According to HISS, the (110) facet of TaMo2 intermetallic (space group P4/mmm) (6.7 Å thick film) has a work function Φ of 4.81 eV.

At the rVV10 level, the (110) facet of CoPdNi2 intermetallic (space group P4/mmm) (9.1 Å thick film) shows a work function Φ of 5.13 eV.

According to N12, the (110) facet of hafnium telluride (Hf5Te4) (space group I4/m) (15.0 Å thick film) has a work function Φ of 3.15 eV.

According to r²SCAN, a (10-10) film of CaBi (about 13 Å thick, with Mg for the outermost Ca) has a work function Φ of 4.22 eV.

According to HSE12s+SOC, the (11-20) facet of hafnium tantalum boride (HfTaB4) (space group P6/mmm) (4.7 Å thick film) has a work function Φ of 4.79 eV.

At the rVV10 level, a two-dimensional structure of titanium monotelluride (space group P4/nmm) (number of layers: 3) shows a work function Φ of 3.91 eV.

At the MS-B86bl level, the (11-20) surface of MnPtGe (space group P-6m2) (10.6 Å film) shows a work function Φ of 4.54 eV.

At the GGA-PBEsol level, the (100) surface of MgPd5Zn2 (space group I4/mmm) (4.1 Å film) shows a work function Φ of 4.56 eV.

At the GGA-PBEsol level, the (11-20) surface of LaZnSi (space group P-6m2) (4.2 Å film) shows a work function Φ of 3.46 eV.

At the HISS level, the (010) facet of NbW2Mo intermetallic (space group Immm) (9.0 Å thick film) shows a work function Φ of 4.71 eV.

At the r2SCAN+SOC level, the (11-20) surface of Zn2WMoN4 (space group P-6m2) (5.8 Å film) shows a work function Φ of 4.01 eV.

At the r2SCAN+SOC level, the (100) surface of V5Mo2 (space group C2/m) (9.0 Å film) shows a work function Φ of 3.84 eV.

According to DFT-LDA, the (110) facet of Ti2Ni2AlBi intermetallic (space group I-42d) (8.3 Å thick film) has a work function Φ of 4.30 eV.

According to HSE, chromium diphosphide(100) surface (space group C2/m) (17.6 Å thick film) has a work function Φ of 4.61 eV.

At the HISS level, the (001) facet of tantalum antimonide (Ta5Sb4) (space group I4/m) (7.0 Å thick film) shows a work function Φ of 4.64 eV.

According to HSE, the (100) facet of Ti6MoCu intermetallic (space group I4/mmm) (6.4 Å thick film) has a work function Φ of 4.08 eV.

At the rev-vdW-DF2 level, the (001) facet of BaPtAl2 intermetallic (space group Cmcm) (7.3 Å thick film) shows a work function Φ of 3.52 eV.

According to HSEsol, a (001)-oriented film of radium chromium sulfide (RaCrS2) (~9 Å thick, indexed on the ordered crystal's axes, outermost S replaced by O) (remark: doubtful: this k-mesh is coarse for a metal) has a work function Φ of 1.48 eV.

At the r²SCAN level, the (11-20) surface of GeSi5C2 (space group P3m1) (5.0 Å film) shows a work function Φ of 5.27 eV.

According to HSE, the (010) facet of scandium titanium germanide (ScTiGe4) (space group Amm2) (3.7 Å thick film) has a work function Φ of 4.53 eV.

At the GGA-PBEsol level, Ba2N2At(010) surface (space group C2/c) (6.6 Å thick film) shows a work function Φ of 2.22 eV.

At the GGA-PBEsol level, the (010) facet of RuIrCo4 intermetallic (space group Amm2) (3.9 Å thick film) shows a work function Φ of 4.64 eV.

At the optB88-vdW level, the (100) facet of CaIrGa3 intermetallic (space group I4mm) (4.2 Å thick film) shows a work function Φ of 3.56 eV.

According to SOGGA, the (110) facet of WMnFeAl intermetallic (space group F-43m) (10.3 Å thick film) has a work function Φ of 4.95 eV.